DFT results

With r²SCAN, we obtain for SmCu2In (space group Fm-3m) an unscreened free-carrier plasma energy ħω_p of 4.66 eV, a lowest plasmon energy of 12.61 eV, a solar absorptance of an opaque sample of 46 %, a VLT (10 nm film) of 24 % and an average interband contribution to Im(ε) in the 800–2500 nm range of 24.
Calculations on Ce2CuTc3 (space group #12) with r²SCAN yield an unscreened free-carrier plasma energy ħω_p of 3.43 eV, a minimum Drude plasma frequency over polarization directions of 2.71 eV, a lowest plasmon energy of 12.42 eV, a Q_LSP (−ε′/ε″) at 633 nm of 0.16, a solar absorptance of an opaque sample of 33 % and a VLT (10 nm film) of 12 %.
Calculations on NbPSe (space group #71) with r²SCAN yield an unscreened free-carrier plasma energy ħω_p of 2.98 eV, a minimum Drude plasma frequency over polarization directions of 2.23 eV, a lowest plasmon energy of 20.82 eV, a solar absorptance of an opaque sample of 53 %, a VLT (10 nm film) of 25 % and a hyperbolic spectral bandwidth Δ(ħω) of 0.00 eV.
Calculations on Hg2U (space group #191) with r²SCAN yield an unscreened free-carrier plasma energy ħω_p of 2.72 eV, a lowest plasmon energy of 12.06 eV, a Q_LSP (−ε′/ε″) at 633 nm of 0.15, a solar absorptance of an opaque sample of 37 %, a VLT (10 nm film) of 18 % and an average interband contribution to Im(ε) in the 800–2500 nm range of 48.
Calculations on Mg2IrGe2 (space group C2/m) with r²SCAN yield an unscreened free-carrier plasma energy ħω_p of 4.90 eV, a minimum Drude plasma frequency over polarization directions of 3.61 eV, a lowest plasmon energy of 17.20 eV, a Q_LSP (−ε′/ε″) at 633 nm of 0.12, a solar absorptance of an opaque sample of 42 % and a VLT (10 nm film) of 32 %.
With r²SCAN, we obtain for LaYIn2 (space group P4/mmm) an unscreened free-carrier plasma energy ħω_p of 3.57 eV, a lowest plasmon energy of 11.96 eV, a Q_LSP (−ε′/ε″) at 633 nm of 0.23, a solar absorptance of an opaque sample of 39 %, a VLT (10 nm film) of 20 % and a hyperbolic spectral bandwidth Δ(ħω) of 0.00 eV.
Calculations on Ir6LaSi4 (space group #187) with r²SCAN yield an unscreened free-carrier plasma energy ħω_p of 2.70 eV, a minimum Drude plasma frequency over polarization directions of 2.39 eV, a solar absorptance of an opaque sample of 50 %, a VLT (10 nm film) of 21 %, a hyperbolic spectral bandwidth Δ(ħω) of 0.00 eV and an average interband contribution to Im(ε) in the 800–2500 nm range of 25.
Calculations on Y2Sc2BCl5 (space group C2/m) with r²SCAN yield an unscreened free-carrier plasma energy ħω_p of 2.14 eV, a minimum Drude plasma frequency over polarization directions of 0.83 eV, a lowest plasmon energy of 1.32 eV, a width Δ(ħω) of the transparency band above the plasmon of 0.00 eV, a solar absorptance of an opaque sample of 71 % and a VLT (10 nm film) of 55 %.
With r²SCAN, we obtain for BaMg3Rh (space group Pm-3m) an unscreened free-carrier plasma energy ħω_p of 4.07 eV, a lowest plasmon energy of 9.46 eV, a solar absorptance of an opaque sample of 54 %, a VLT (10 nm film) of 32 % and an average interband contribution to Im(ε) in the 800–2500 nm range of 5.9.
Calculations on PdSTe (space group #156) with r2SCAN+rVV10 yield an unscreened free-carrier plasma energy ħω_p of 4.41 eV, a minimum Drude plasma frequency over polarization directions of 4.09 eV, a lowest plasmon energy of 19.77 eV, a Q_LSP (−ε′/ε″) at 633 nm of 0.57, a solar absorptance of an opaque sample of 30 % and a VLT (10 nm film) of 16 %.
Calculations on Hf3Mg2Zn2 (space group #65) with r²SCAN yield an unscreened free-carrier plasma energy ħω_p of 3.56 eV, a minimum Drude plasma frequency over polarization directions of 2.69 eV, a lowest plasmon energy of 14.53 eV, a Q_LSP (−ε′/ε″) at 633 nm of 0.31, a solar absorptance of an opaque sample of 33 % and a VLT (10 nm film) of 16 %.
With r²SCAN, we obtain for Zr2MoPd (space group P4/mmm) an unscreened free-carrier plasma energy ħω_p of 4.34 eV, a minimum Drude plasma frequency over polarization directions of 4.21 eV, a lowest plasmon energy of 11.52 eV, a solar absorptance of an opaque sample of 39 %, a VLT (10 nm film) of 19 % and a hyperbolic spectral bandwidth Δ(ħω) of 0.00 eV.
Calculations on Fe2Sc (space group #227) with r²SCAN yield an unscreened free-carrier plasma energy ħω_p of 3.61 eV, a lowest plasmon energy of 9.21 eV, a Q_LSP (−ε′/ε″) at 633 nm of 0.13, a solar absorptance of an opaque sample of 42 %, a VLT (10 nm film) of 22 % and an average interband contribution to Im(ε) in the 800–2500 nm range of 36.
With r²SCAN, we obtain for Ga3Ni2Sc3 (space group #189) an unscreened free-carrier plasma energy ħω_p of 4.21 eV, a minimum Drude plasma frequency over polarization directions of 3.06 eV, a lowest plasmon energy of 14.38 eV, a Q_LSP (−ε′/ε″) at 633 nm of 0.29, a solar absorptance of an opaque sample of 38 % and a VLT (10 nm film) of 27 %.
Calculations on Ir6Zn5Zr (space group #65) with r²SCAN yield an unscreened free-carrier plasma energy ħω_p of 5.58 eV, a minimum Drude plasma frequency over polarization directions of 5.26 eV, a lowest plasmon energy of 19.35 eV, a solar absorptance of an opaque sample of 42 %, a VLT (10 nm film) of 28 % and a hyperbolic spectral bandwidth Δ(ħω) of 0.00 eV.
Calculations on PtRu2V (space group #123) with r²SCAN yield an unscreened free-carrier plasma energy ħω_p of 5.92 eV, a minimum Drude plasma frequency over polarization directions of 5.30 eV, a lowest plasmon energy of 12.32 eV, a Q_LSP (−ε′/ε″) at 633 nm of 0.06, a solar absorptance of an opaque sample of 29 % and a VLT (10 nm film) of 7 %.
Calculations on Mg2Pd3 (space group #12) with r²SCAN yield an unscreened free-carrier plasma energy ħω_p of 5.19 eV, a minimum Drude plasma frequency over polarization directions of 4.73 eV, a Q_LSP (−ε′/ε″) at 633 nm of 0.54, a solar absorptance of an opaque sample of 34 %, a VLT (10 nm film) of 28 % and a hyperbolic spectral bandwidth Δ(ħω) of 0.00 eV.
With r²SCAN, we obtain for InNTi3 (space group #63) an unscreened free-carrier plasma energy ħω_p of 3.17 eV, a minimum Drude plasma frequency over polarization directions of 2.30 eV, a lowest plasmon energy of 14.62 eV, a solar absorptance of an opaque sample of 47 %, a VLT (10 nm film) of 24 % and a hyperbolic spectral bandwidth Δ(ħω) of 0.00 eV.
Calculations on Ag4AuGa3Sr2 (space group #115) with r²SCAN yield an unscreened free-carrier plasma energy ħω_p of 5.18 eV, a minimum Drude plasma frequency over polarization directions of 4.06 eV, a lowest plasmon energy of 8.61 eV, a Q_LSP (−ε′/ε″) at 633 nm of 1.0, a solar absorptance of an opaque sample of 26 % and a VLT (10 nm film) of 37 %.
Calculations on AgCa4Cd3 (space group #166) with r²SCAN yield an unscreened free-carrier plasma energy ħω_p of 5.14 eV, a lowest plasmon energy of 9.93 eV, a Q_LSP (−ε′/ε″) at 633 nm of 0.69, a solar absorptance of an opaque sample of 29 %, a VLT (10 nm film) of 50 % and a hyperbolic spectral bandwidth Δ(ħω) of 0.00 eV.
Calculations on MgRh4Sc3 (space group #166) with r²SCAN yield an unscreened free-carrier plasma energy ħω_p of 4.99 eV, a lowest plasmon energy of 10.47 eV, a Q_LSP (−ε′/ε″) at 633 nm of 0.53, a solar absorptance of an opaque sample of 40 %, a VLT (10 nm film) of 40 % and a hyperbolic spectral bandwidth Δ(ħω) of 0.00 eV.
Calculations on Ag5MgY6 (space group #71) with r²SCAN yield an unscreened free-carrier plasma energy ħω_p of 3.68 eV, a minimum Drude plasma frequency over polarization directions of 3.49 eV, a lowest plasmon energy of 11.26 eV, a Q_LSP (−ε′/ε″) at 633 nm of 0.32, a solar absorptance of an opaque sample of 41 % and a VLT (10 nm film) of 45 %.
With r²SCAN, we obtain for MnRhRuZn (space group #216) an unscreened free-carrier plasma energy ħω_p of 3.19 eV, a lowest plasmon energy of 19.56 eV, a Q_LSP (−ε′/ε″) at 633 nm of 0.14, a solar absorptance of an opaque sample of 35 %, a VLT (10 nm film) of 19 % and an average interband contribution to Im(ε) in the 800–2500 nm range of 67.
With r²SCAN, we obtain for Sr3La3Au4 (space group Amm2) an unscreened free-carrier plasma energy ħω_p of 1.96 eV, a minimum Drude plasma frequency over polarization directions of 1.67 eV, a lowest plasmon energy of 3.59 eV, a width Δ(ħω) of the transparency band above the plasmon of 0.00 eV, a Q_LSP (−ε′/ε″) at 633 nm of 0.72 and a solar absorptance of an opaque sample of 37 %.
With r2SCAN+U, we obtain for NbO6Sr2Ti (space group #123) an unscreened free-carrier plasma energy ħω_p of 3.51 eV, a lowest plasmon energy of 1.66 eV, a width Δ(ħω) of the transparency band above the plasmon of 2.58 eV, a solar absorptance of an opaque sample of 59 %, a VLT (10 nm film) of 98 % and a hyperbolic spectral bandwidth Δ(ħω) of 0.00 eV.
With r²SCAN, we obtain for BaNi2P2 (space group I4/mmm) an unscreened free-carrier plasma energy ħω_p of 4.96 eV, a minimum Drude plasma frequency over polarization directions of 3.11 eV, a lowest plasmon energy of 13.09 eV, a Q_LSP (−ε′/ε″) at 633 nm of 0.12, a solar absorptance of an opaque sample of 47 % and a VLT (10 nm film) of 53 %.
With r²SCAN, we obtain for HfNV (space group #129) an unscreened free-carrier plasma energy ħω_p of 4.75 eV, a minimum Drude plasma frequency over polarization directions of 4.64 eV, a lowest plasmon energy of 18.65 eV, a solar absorptance of an opaque sample of 47 %, a VLT (10 nm film) of 34 % and a hyperbolic spectral bandwidth Δ(ħω) of 0.00 eV.
Calculations on AsPd8S2 (space group #12) with r²SCAN yield an unscreened free-carrier plasma energy ħω_p of 3.06 eV, a minimum Drude plasma frequency over polarization directions of 2.29 eV, a solar absorptance of an opaque sample of 45 %, a VLT (10 nm film) of 30 %, a hyperbolic spectral bandwidth Δ(ħω) of 0.00 eV and an average interband contribution to Im(ε) in the 800–2500 nm range of 36.
With r²SCAN, we obtain for Th6RuSn2 (space group P-62m) an unscreened free-carrier plasma energy ħω_p of 2.69 eV, a minimum Drude plasma frequency over polarization directions of 2.13 eV, a lowest plasmon energy of 13.88 eV, a Q_LSP (−ε′/ε″) at 633 nm of 0.55, a solar absorptance of an opaque sample of 33 % and a VLT (10 nm film) of 21 %.
With r²SCAN, we obtain for Ga16Ru7Sc6 (space group #225) an unscreened free-carrier plasma energy ħω_p of 2.62 eV, a lowest plasmon energy of 16.87 eV, a Q_LSP (−ε′/ε″) at 633 nm of 0.06, a solar absorptance of an opaque sample of 44 %, a VLT (10 nm film) of 31 % and an average interband contribution to Im(ε) in the 800–2500 nm range of 44.
With r²SCAN, we obtain for CoSbZn (space group #216) an unscreened free-carrier plasma energy ħω_p of 6.17 eV, a lowest plasmon energy of 16.37 eV, a Q_LSP (−ε′/ε″) at 633 nm of 0.04, a solar absorptance of an opaque sample of 40 %, a VLT (10 nm film) of 33 % and an average interband contribution to Im(ε) in the 800–2500 nm range of 15.
Calculations on La5YAu6 (space group Immm) with r²SCAN yield an unscreened free-carrier plasma energy ħω_p of 4.26 eV, a minimum Drude plasma frequency over polarization directions of 4.10 eV, a lowest plasmon energy of 11.82 eV, a Q_LSP (−ε′/ε″) at 633 nm of 0.30, a solar absorptance of an opaque sample of 37 % and a VLT (10 nm film) of 34 %.